- wilkmanite (trinickel tetraselenide) in C2/m, no. 12: r²SCAN density of states within about 0.2 eV of the Fermi energy 0.551 states/eV per atom
- LaTaSi3, (11-20) thin film, ~9 Å thick, indexed on the ordered crystal's axes: HSE density of states within about 0.2 eV of the Fermi energy 0.569 states/eV per atom
- TaCuGe(001) in Pnma, no. 62, 7.4 Å thick layer: HSE12s+SOC density of states within about 0.2 eV of the Fermi energy 0.398 states/eV per atom
- Mn2CoAl(110) in P4mm, no. 99, 4.0 Å thick layer: PBEsol+SOC density of states within about 0.2 eV of the Fermi energy 0.973 states/eV per atom, largest on-site spin moment 3.469 Bohr magnetons, largest single-atom μ_orb (magnitude) 0.061 Bohr magnetons
- HfRhGe(10-10) in P-62m, no. 189, 5.7 Å thick layer: HSE density of states within about 0.2 eV of the Fermi energy 0.424 states/eV per atom
- TiMoC, (11-20) thin film, roughly 8 Å in thickness, outermost Ti sites occupied by Hf: MS-PBEl density of states within about 0.2 eV of the Fermi energy 0.714 states/eV per atom
- HfRhNiZn in I-4m2, no. 119: TASK density of states within about 0.2 eV of the Fermi energy 0.301 states/eV per atom, Fermi-surface average of v_F 6.565 10⁵ m/s
- CaIrGaAl(11-20) in R3m, no. 160, 4.3 Å thick layer: vdW-DF-cx density of states within about 0.2 eV of the Fermi energy 0.541 states/eV per atom
- Sc5BiSe4(100) in Immm, no. 71, 7.8 Å thick layer: BEEF-vdW density of states within about 0.2 eV of the Fermi energy 0.680 states/eV per atom
- Ir2PdGa3(110) in P4/mmm, no. 123, 10.3 Å thick layer: HISS density of states within about 0.2 eV of the Fermi energy 0.242 states/eV per atom
- Ir8Pt(101) in I4/mmm, no. 139, 13.9 Å thick layer: MS-B86bl density of states within about 0.2 eV of the Fermi energy 1.143 states/eV per atom
- Sr4Au2N in I4/mmm: GGA-PBEsol density of states within about 0.2 eV of the Fermi energy 0.466 states/eV per atom